First-principles data

Crystal	Space group	Theory	Formation energy [eV per atom]
Ta4AgLaO12	Amm2	r2SCAN	-3.0
RhLa2O2	I4/mmm	r2SCAN	-2.3